Computed values

An O atom (bonded to 1 In and 2 Ga; 3.81 Å from the defect) at interstitial H (charge -1; as a hydroxyl; nearest metals Ga at 2.4 Å, In at 2.7 Å, Ga at 2.7 Å, In at 2.9 Å and Ga at 3.2 Å) in a-InGaZnO$_4$ (cooling rate 3 K/ps) was studied in DFT (r2SCAN) (remark: such values missed their lab check; a learned potential made the glass; it may ionize in a larger cell; metals trap two of the electrons, and in HSE06 such forms are almost never as stable as charge +1), where its ¹⁷O NMR quadrupolar coupling parameter C_Q equals 5.45 MHz and its electric-field-gradient (EFG) asymmetry η equals 0.86.